Calculated properties

Q: What does rev-vdW-DF2//r2SCAN+rVV10 give for the reaction Al* + 3 F* + H(Me2amd)(g) → Al vacancy + AlF2(Me2amd)(g) + HF(g) (Me2amd = N,N'-dimethylacetamidinate) at a top Al atom (originally bonded to 5 F) on α-AlF₃ (112̄0) (in-plane supercell area: 1.39 nm2) (remark: r2SCAN+rVV10 missed its lab check on which materials etch)?
A: The ΔE_overall per atom removed is 3.16 eV.

Q: What does RPBE//r2SCAN+rVV10 give for the etch reaction ZrF4(s) + 2 HI(g) → ZrF2I2(g) + 2 HF(g) of ZrF₄ (bulk) [C2/c] (remark: only r2SCAN+rVV10 has a lab check's verdict)?
A: The ΔE_overall per atom removed is 1.09 eV.